DFT results

gallium arsenide, Ti interstitial, charge +2, spin 1, about C3v symmetry by r2SCAN on HSE06 geometries → total spin population on the As atoms 0.27 electrons, total spin population on the Ga atoms 0.16 electrons, total spin population on the Ti atoms 1.57 electrons